K2NaAlSb2 [Ibam, No. 72] | r²SCAN+rVV10 | gap slope with pressure: 43.0 meV/GPa | theoretical gap slope with log volume: -0.96 eV | theoretical least direct gap slope with log volume: -0.48 eV | hydrostatic bulk modulus: 22.2 GPa
RbAlS$_{3}$ [Cc, No. 9] | r²SCAN+rVV10 | gap slope with pressure: -11.4 meV/GPa | theoretical gap slope with log volume: 0.20 eV | theoretical least direct gap slope with log volume: -0.12 eV | hydrostatic bulk modulus: 17.6 GPa